PBEsol gives CsLiPbSe2 (#12) a volume per atom of 34 Å³ per atom.